DFT results

## rhombohedral CdHgTe₂ in R3m
GGA-PBEsol results
G_VRH: 14.10 GPa
aggregate Young's modulus Y (VRH): 38.01 GPa
elastic constant C11: 65.04 GPa
elastic constant C12: 32.56 GPa
elastic constant C13: 28.21 GPa
elastic constant C33: 68.16 GPa

## tetragonal MgZnO₂ in P-4m2, +1.6% isotropic strain within the (100) plane
GGA-PBEsol results
atomic volume: 12.0 Å^3/atom

## orthorhombic Ga₂AlSb₃ in Imm2
GGA-PBEsol results
unit-cell parameter a: 4.342 Å
lattice parameter b: 13.01 Å
cell length c: 6.122 Å
crystal density: 5.106 g cm⁻³
average nearest-neighbour interatomic distance: 2.650 Å

## trigonal Ti₃Ru₂Os in P-3m1
PET-OMAD-S (machine-learned potential) results
atomic volume: 14.2 Å^3/atom

## brucite-type CdH₂O₂
GGA-PBE results
remark: doubtful
m_h* (harmonic average over directions): 1.139 m₀

## zinc-blende GaP in F-43m, +2.4% biaxial strain in the (001) plane
LDA results
conduction-band effective mass: 0.31 m₀
measured: unstrained GaP (zincblende, F-43m): electron mass = 0.35 m_e

## antifluorite Na₂Se, at a pressure of 1 GPa
GGA-PBE results
remark: doubtful
m_h* (harmonic average over directions): 0.764 m₀

## trigonal CoIr₂Al₃ in P-3m1
GGA-PBEsol results
formation energy per atom: -0.84 eV/atom